Simulation summary

Crystal, Symmetry, Case, Method, Remark, Result
adsorbed CCCCC on Ru(0001), -, -, RPBE//rev-vdW-DF2, the same calculation in rev-vdW-DF2 missed its lab check, formation energy referenced to gas-phase CH4 and H2 9.05 eV
gas-phase bond fission of AsO2Br yielding AsO2 + Br, -, -, PBE0-D3(BJ)//ωB97X-D3(BJ), not checked against measurements, bond dissociation energy D_0 2.12 eV
O-Ru(CO)3(tmm·H)* on amorphous SiO2 (4.1 OH nm⁻²) formed by chemisorption of Ru(tmm)(CO)3 at a surface O-H site, -, "reaction Ru(CO)3(tmm·H)* + H2 → RuH(CO)3* + tmm·H2, 1.45 nm² of surface per supercell", rev-vdW-DF2//r2SCAN+rVV10, not checked against measurements; one patch of a glass that a learned potential made; the slab has a lower form, "activation barrier relative to the adsorbed state 1.20 eV; energy of the transition state with respect to the separated reactants 1.11 eV; final-state energy with products adsorbed, relative to reactants at infinite separation 0.40 eV; overall energy change of reaction from isolated reactants to isolated products 0.86 eV; energy of the separated products relative to the separated reactants, with surface annealing 0.35 eV; desorption energy of the gaseous by-product 0.46 eV"
[AuI2]⁻ dissolved in water, -, "singlet state, linear geometry", B3LYP-D4/C-PCM with 12 explicit outer waters, -, average gold–iodine bond length 2.628 angstrom; number of solute–outer water hydrogen bonds with the solute as donor 0.00; number of hydrogen bonds accepted from outer-sphere water molecules 6
"HfI4 adsorbed on Si(100)-(2×1), with one Cl on each dimer atom", -, "coverage 0.85 per nm², reacted: split into HfClI3 (with Cl from the surface, unbound) and I (on Si), 1 Hf-I bond opened", r2SCAN+rVV10, not checked against measurements; other products may be lower, "reaction energy for chemisorption from the gas, with reaction at the surface (negative = exothermic) -0.61 eV"
"TiN(111) covered by 2/3 ML O + 1/3 ML OH, both on the N sites that continue the bulk lattice", -, "F atom (bonded to C; one of 6 alike) of intact adsorbed hexafluoroacetylacetone (enol), coverage = 1.08/nm2", r2SCAN on r2SCAN+rVV10 geometries, an idealized termination; a bond of the surface opens, "ground-state Bader charge of F -0.67 e; Bader charge on core-ionised F, counting the hole's positive charge 0.05 e; Bader electrons gained by the adsorbate upon core-hole creation (overestimates the charge transfer) 0.41; max–min spread in initial-state F 1s chemical shifts among like atoms 0.37 eV"
acac* + HCOOH* → Hacac* + HCOO* on Ir(111), -, "Hacac: acetylacetone (enol), acac: acetylacetonate", harmonic transition-state theory on RPBE//rev-vdW-DF2, -, "log10 of the forward rate constant in s⁻¹ at 200 °C, per site at unit coverages 11.2; log10 of the forward rate constant in s⁻¹ at 300 °C, per site at unit coverages 11.4; log10 of the forward rate constant in s⁻¹ at 400 °C, per site at unit coverages 11.5; log10 of the reverse rate coefficient in s⁻¹ per surface site at 300 °C, for unit coverages of the reacting species 10.1"
bare Co(0001), -, "ordered monolayer of the amine C4H11N (R-NH2 → RNH2*, R = butyl), 5.44 molecules per nm², 2 per cell", BEEF-vdW on rev-vdW-DF2 geometries, this kind of calculation missed its lab check; such changes were mostly too negative, work function shift ΔΦ on coating -3.11 eV
Sn segregant at the coincidence interface between Cu(111) and β-Si3N4(0001), -, "solute on the most open Cu site, one per 0.50 nm², 9:1 cell match, 0° rotation, Si3N4 strain -0.3% and -0.3%", r2SCAN meta-GGA, "not checked against measurements; an idealized interface, with no sites tried inside the Si3N4", "dopant or impurity segregation energy, bulk Cu substitutional site as zero (negative if trapped) -0.43 eV"
SiO2 on Si(001) under 1.5% biaxial tension, -, "Si dangling bond (backed by three Si, a model of the Pb1 centre) near the interface, 1.1 Å on the silicon side of interface no. 1", HSE06 hybrid DFT, one site in one model, "net magnetic moment (spin only) in charge state -1 0.00 Bohr magnetons; shortest bond length of the Si atom, to Si, charge state -1 2.348 angstrom; intrinsic atomic orbital (IAO) partial charge of Si in charge state -1 -0.40 e"
m-Hf0.5Zr0.5O2 (space group P21/c) with substitutional Gd at 6.25% of cation sites and F at 3.12% of anion sites, -, "zero external stress, random alloy modelled by one Hf15Zr15Gd2O62F2 SQS", DFT (PBEsol), not checked against measurements, average high-frequency dielectric constant ε_∞ 5.01
gas-phase dissociation Ru(Me-amd)(CO)2 → Ru(CO)2 + Me-amd, -, "Me-amd: N,N'-dimethylacetamidinato", B2GP-PLYP-D3(BJ)//ωB97X-D3(BJ), not checked against measurements, bond dissociation energy D_0 4.03 eV
a-HfO2/a-In3GaZn2O8 interface with a nearby oxygen vacancy, -, "mixed Ga/In/Zn coordination (1/2/1), 6.4 Å inside a-In3GaZn2O8 from interface 1, E_F at the top of the a-In3GaZn2O8 valence band, μ set by molecular O2", r2SCAN meta-GGA, one site in one model; a lower structure may be missing; not checked against measurements, "ΔE_f, charge state +2 -0.06 eV"
"IrCl(CO)2 + H2O → IrH(OH)Cl(CO)2 (gas phase, oxidative addition)", -, -, ωB97X-D3(BJ), -, Ir partial charge in the first reactant (Hirshfeld scheme) 0.11 e; d(O–H) of the reacting bond in the second reactant 0.96 angstrom; MBO of the reacting O–H bond in reactant 2 1.00; net atomic charge of O in the second reactant from Hirshfeld analysis -0.33 e
"atomic H adsorbed on fluorinated monoclinic HfO2(-111), with 18.3 F per nm²", -, adsorbate loading of 0.76 per nm², HSE06-D3//r2SCAN+rVV10, "not checked against measurements; the surface is metastable, as it has a lower form; a bond of the surface opens", binding energy to the surface (negative if bound) -0.68 eV; adsorption energy referenced to half a gas-phase H2 molecule 1.59 eV
SiHF2Cl⁻(g) → SiHFCl⁻(g) + F(g), -, -, ωB97M-V//ωB97X-D3(BJ), not checked against measurements; the ion is at best metastable, 0 K dissociation energy 4.49 eV
gaseous Ru(C6H6)2⁻, -, "doublet, rearranged, anion of: bis(benzene)ruthenium", ωB97X-D3(BJ), the ion is at best metastable, shortest Ru–C interatomic distance 2.002 angstrom
amorphous Al2O3 with 7.2 OH/nm², -, "reaction O-H* + SiMe3(NEt2) → O-SiMe3* + HNEt2 (SiMe3(NEt2) = (diethylamino)trimethylsilane), 1.11 nm² of surface per supercell", r2SCAN+rVV10, one patch of a glass that a learned potential made; the slab has a lower form, product-state length of the newly formed Si–O bond 1.68 angstrom
an O vacancy near the interface of amorphous Al2O3 on ZnO(11-20), -, "5.3 Å into the amorphous Al2O3 from interface 1, total charge +1, reaction: H in the O vacancy → the vacancy + H on a nearby anion", HISS + transition-state theory with a kT/h prefactor, one path at one site in one model; not checked against measurements, "order of magnitude, log10(k/s⁻¹), of the forward rate with zero-point vibrational energy correction at 125 °C -26.1; order of magnitude, log10(k/s⁻¹), of the forward rate with zero-point vibrational energy correction at 400 °C -9.9"
monoclinic ZrO2, P21/c, "interstitial C, in its lowest form at each charge", DD-r2SCAN, not checked against measurements, "lowest principal elastic dipole moment at charge +2 and E_F = E_v (positive sign: defect expands the lattice) 3.2 eV; intermediate principal value of the elastic dipole tensor (positive = expansive) for charge state +2, Fermi level at the VBM 7.3 eV; P_1 in the +2 charge state for E_F = E_v (elastic dipole principal values ordered P_1 ≥ P_2 ≥ P_3, positive for dilatation of the crystal) 12.5 eV"
a-Si3N4 surface bearing 4.3 NH2 groups and 4.3 NH groups per nm², -, "reaction Ru(tmm)(CO)3 → Ru(tmm)(CO)2* + CO (Ru(tmm)(CO)3 = tricarbonyl(trimethylenemethane)ruthenium) at a full inhibitor layer of pivalic acid (bound by tBuCOOH + NH2* → C5H9O2* + NH3; 3.4 per nm²), less one molecule per cell,, 1.16 nm² of surface per supercell", optB88-vdW//r2SCAN+rVV10, not checked against measurements; an unconfirmed saddle; its edge-sharing tetrahedra may be unusually reactive; one patch of a glass that a learned potential made; the slab has a lower form, "energy of the transition state with respect to the separated reactants 1.82 eV; activation barrier relative to the adsorbed state 2.80 eV; ΔE_TS = E_TS(with inhibitor) − E_TS(without inhibitor), best site on each surface 1.12 eV"
adsorbed MoF6 on Mo(110), -, -, rev-vdW-DF2, "an adsorbed state has a lower form, perhaps behind a barrier", "adsorption zero-point energy difference, adsorbed minus free state -0.03 eV; net Bader charge of the adsorbate -1.45 e; ΔΦ_ads at an area of 1.12 nm² per adsorbate 0.84 eV; highest harmonic vibrational frequency of the adsorbate 667 cm-1"
wurtzite-type GaN with Sc substituting 41.7% of the cations in c-axis-oriented columns, -, "σ = 0, Ga28Sc20N48 cell, uniform +P → layered hexagonal → −P switching", r2SCAN meta-GGA, -, "c-axis spontaneous polarization, half the polarization change on switching 110.6 μC cm⁻²"
gas-phase dissociation Rh(MeCp)(CO)⁺ → Rh(MeCp)⁺ + CO, -, -, ωB97M-V//ωB97X-D3(BJ), not checked against measurements, 0 K dissociation energy 1.51 eV